Calculated properties

1. transition state for conversion of RuF₅ and CH₃CH₂OH into Ru(CH₃CH₂O)F₄ and HF by homogeneous vapor-phase protonolysis, quartet PES: ωB97X-D3(BJ) d(Ru–F) of the breaking bond 2.11 Å, bond order (Mayer) of the Ru–F bond undergoing cleavage 0.43, d(H–O) of the breaking bond 1.40 Å, bond order (Mayer) of the H–O bond undergoing cleavage 0.26, forming Ru–O bond length 1.93 Å, Mayer bond order (MBO) of the Ru–O bond being formed 0.78